Calculated properties

crystal	case	theory	remark	result
3-atom zinc cluster on oxygen-covered Ru(0001) (1/4 monolayer, hcp hollows, 2×2)	lowest-energy 2D structure, lying flat	r2SCAN+rVV10	the slab's magnetism may be an artefact	r$_{min}$(Zn-Zn) within the cluster 2.53 Å; min. distance to a surface ruthenium atom 2.51 Å; cluster charge by Bader (QTAIM) partitioning 0.79 e; Hirshfeld-partitioned net spin moment on the supported cluster 0.0 Bohr magnetons; cluster–support adhesion energy, E$_{adh}$ (gas-phase cluster fixed in the adsorbed geometry as reference, positive for binding) 4.82 eV
Zn_6/m-HfO$_2$($\bar{1}$11) with 2.3 terminal OH/nm² and 2.3 bridging OH/nm²	energetically best mounded or standing shape	r2SCAN+rVV10	-	r$_{min}$(Zn-Zn) within the cluster 2.47 Å; min. distance to a surface oxygen atom 2.04 Å; cluster charge by Bader (QTAIM) partitioning 0.29 e; Hirshfeld-partitioned net spin moment on the supported cluster 0.0 Bohr magnetons; cluster–support adhesion energy, E$_{adh}$ (gas-phase cluster fixed in the adsorbed geometry as reference, positive for binding) 2.40 eV
Zn_6 cluster adsorbed on Al(111)	lowest-energy 2D structure, lying flat	r2SCAN+rVV10	-	r$_{min}$(Zn-Zn) within the cluster 2.54 Å; min. distance to a surface aluminum atom 2.58 Å; Hirshfeld-partitioned net spin moment on the supported cluster 0.0 Bohr magnetons; cluster–support adhesion energy, E$_{adh}$ (gas-phase cluster fixed in the adsorbed geometry as reference, positive for binding) 6.65 eV
a 6-atom Zn cluster on bare RuAl(110)	lowest heaped or upright form	DFT-PBEsol	-	r$_{min}$(Zn-Zn) within the cluster 2.49 Å; min. distance to a surface ruthenium atom 2.42 Å; cluster charge by Bader (QTAIM) partitioning 0.27 e; Hirshfeld-partitioned net spin moment on the supported cluster 0.0 Bohr magnetons; cluster–support adhesion energy, E$_{adh}$ (gas-phase cluster fixed in the adsorbed geometry as reference, positive for binding) 8.70 eV
Zn_4 on H-terminated Si(100)-(2×1), one H per dimer atom	lowest-energy 2D structure, lying flat	r2SCAN+rVV10	-	r$_{min}$(Zn-Zn) within the cluster 2.49 Å; min. distance to a surface hydrogen atom 2.58 Å; cluster charge by Bader (QTAIM) partitioning 0.40 e; Hirshfeld-partitioned net spin moment on the supported cluster 0.0 Bohr magnetons; cluster–support adhesion energy, E$_{adh}$ (gas-phase cluster fixed in the adsorbed geometry as reference, positive for binding) 1.67 eV
a 4-atom Zn cluster on TiN(111), with a full layer of O in the places of the next N	lowest heaped or upright form	r2SCAN+rVV10	an idealized termination	r$_{min}$(Zn-Zn) within the cluster 2.36 Å; min. distance to a surface oxygen atom 2.09 Å; cluster charge by Bader (QTAIM) partitioning 1.58 e; Hirshfeld-partitioned net spin moment on the supported cluster 0.0 Bohr magnetons; cluster–support adhesion energy, E$_{adh}$ (gas-phase cluster fixed in the adsorbed geometry as reference, positive for binding) 3.39 eV